Calculated properties

compound; space group; system; functional; remark; result
HfNb4MoN6; R3; -; HSE; -; density of states within about 0.4 eV of the Fermi level 0.127 states/eV per atom
Ca2AgGa3Al4; C222; Si substituting for Ga (4-fold site), 1 in 9; DFT-LDA; -; density of states within about 0.4 eV of the Fermi level 0.273 states/eV per atom
Pd8SnAs2; P-1; Au substituting for Pd (13-fold site), 1 in 24; vdW-DF2; -; density of states within about 0.4 eV of the Fermi level 0.382 states/eV per atom
Rh3Co7; Cm; Ag_{Rh} center (next to 10 Co and 2 Rh), 1 out of 9; r2SCAN+rVV10; -; "density of states within about 0.4 eV of the Fermi level 0.822 states/eV per atom; spin polarisation near the Fermi level -58.78 %; net spin moment of the cell 45.32 μB; largest spin moment on one atom 2.054 μB"
TaSi2; P3_212; W_{Si} center, 1 out of 18; OFR2; -; density of states within about 0.4 eV of the Fermi level 0.336 states/eV per atom
CsUCuSe3; Cmcm; -; DFT-LDA; -; "density of states within about 0.4 eV of the Fermi level 1.099 states/eV per atom; spin polarisation near the Fermi level 97.72 %; largest spin moment on one atom 1.860 μB"
Sr4Zn; I4/mmm; -; HSE; -; density of states within about 0.4 eV of the Fermi level 0.913 states/eV per atom
ZrIrCo4; F-43m; Ni_{Co} center, 1 out of 16; GGA-PBEsol; -; "density of states within about 0.4 eV of the Fermi level 1.282 states/eV per atom; spin polarisation near the Fermi level -55.31 %; net spin moment of the cell 22.92 μB; largest spin moment on one atom 1.503 μB"
L12 MnNi3; Pm-3m; Li_{Ni} center, 1 out of 24; r2SCAN+rVV10; -; "density of states within about 0.4 eV of the Fermi level 0.677 states/eV per atom; spin polarisation near the Fermi level -27.03 %; net spin moment of the cell 43.39 μB; largest spin moment on one atom 3.632 μB"
CoCu5Sn6; R-3; Mn_{Cu} center (site 1 of 3), 1 out of 20; GAM; -; "density of states within about 0.4 eV of the Fermi level 0.458 states/eV per atom; largest spin moment on one atom 3.523 μB"
Nb2SSeTe2; P3m1; neutral Se vacancy, 24-atom cell; rev-vdW-DF2; doubtful: the cells may differ in a second way, such as a distortion that only some of them made, so their differences needn't come from the stated change; density of states within about 0.4 eV of the Fermi level 0.580 states/eV per atom
TaMoS3Te; P2/m; In_{Mo} center, 1 out of 4; HISS; -; density of states within about 0.4 eV of the Fermi level 0.237 states/eV per atom